We ran DFT-PBEsol on Al3SbAs2 in I-4m2 and found that its average volume per atom is 24.8 A^3/atom.

When Cs2ScAlTe4 in C2 (+3% biaxial strain in the (001) plane) is calculated with DFT (LDA), the strain energy per atom is 5.613 meV atom⁻¹ and the mean biaxial stress (tension positive) is 0.754 GPa.

We ran DFT-PBEsol on In2GeTe in I-42d and found that its formation enthalpy is -0.10 eV per atom.

When Ca3Cu2 in P-3m1 is calculated with DFT-PBEsol, the calculated VBM–CBM gap is 0.00 eV.

We ran r²SCAN+SOC on Hf2RhZn in P4/mmm and found that its D(E) averaged from about 0.2 eV below to about 0.2 eV above E_F is 0.543 states/eV per atom and its average electron speed at the Fermi level is 4.361 10⁵ m/s.

When K2ThI6 in P-31m is calculated with RS-DDH, the calculated VBM–CBM gap is 5.38 eV.

We ran r²SCAN+SOC on Ba8Sb3P in Amm2 and found that its formation enthalpy is -1.04 eV per atom.

When B32 LiAl (biaxially strained by +0.75% in the (110) plane) is calculated with HSE12, the calculated VBM–CBM gap is 0.00 eV. Experimentally, unstrained LiAl (NaTl type, Fd-3m) has a band gap of 0 eV (metallic, no gap).